First-principles data

| Formula | Symmetry | experiment | Functional | Result |
|---|---|---|---|---|
| Li₂HgCd | F4̄3m, No. 216 | - | DFT (PBEsol) | ρ_calc 7.59 g/cc; D(EF) 0.31 per eV per atom |
| Ca2Mg2Zn | I4/mmm | - | DFT (PBEsol) | ρ_calc 2.50 g/cc; D(EF) 0.60 per eV per atom |
| CdTh(PO4)2 | Pc | - | r2SCAN meta-GGA | ρ_calc 6.18 g/cc; E_hull (compound itself excluded from the hull) 19 meV per atom; cohesion energy 5.82 eV atom⁻¹ |
| Cs₈Ta₇SbF₄₈ | R3̄, No. 148 | - | r2SCAN meta-GGA | ρ_calc 4.81 g/cc; E_hull (compound itself excluded from the hull) 0 meV per atom; cohesion energy 5.10 eV atom⁻¹ |
| TaB₂PO₈ | R3, No. 146 | - | r2SCAN meta-GGA | ρ_calc 3.20 g/cc; E_hull (compound itself excluded from the hull) 148 meV per atom; cohesion energy 6.43 eV atom⁻¹ |
| SrZnSn | P6₃/mmc, No. 194 | - | r2SCAN meta-GGA | ρ_calc 5.33 g/cc; E_hull (compound itself excluded from the hull) -47 meV per atom; cohesion energy 2.80 eV atom⁻¹; D(EF) 0.13 per eV per atom |
| Ge3Te2I2 | R-3m | - | r2SCAN+rVV10 | ρ_calc 5.72 g/cc; E_hull (compound itself excluded from the hull) 40 meV per atom; cohesion energy 3.00 eV atom⁻¹ |
| Na₂CaOsH₆ | R3̄, No. 148 | - | r2SCAN meta-GGA | ρ_calc 4.33 g/cc; E_hull (compound itself excluded from the hull) 128 meV per atom; cohesion energy 3.01 eV atom⁻¹ |
| Zn₃In₂O₆ | R3m, No. 160 | - | DFT (PBE) | ρ_calc 5.95 g/cc; E_hull (compound itself excluded from the hull) 72 meV per atom; cohesion energy 3.84 eV atom⁻¹ |
| BaTe | Pm-3m | BaTe (Fm-3m): cohesive energy 707 kJ/mol (heats of formation); BaTe (phase not stated): density 5.13 g/cm³ (cubic) | r2SCAN+rVV10 | ρ_calc 5.89 g/cc; E_hull (compound itself excluded from the hull) 140 meV per atom; cohesion energy 4.34 eV atom⁻¹ |
| K₄TeO₅ | I4, No. 79 | - | r2SCAN meta-GGA | ρ_calc 3.38 g/cc; E_hull (compound itself excluded from the hull) -61 meV per atom; cohesion energy 3.59 eV atom⁻¹ |
| KZnAs | P6₃/mmc, No. 194 | - | r2SCAN meta-GGA | ρ_calc 3.78 g/cc; E_hull (compound itself excluded from the hull) -102 meV per atom |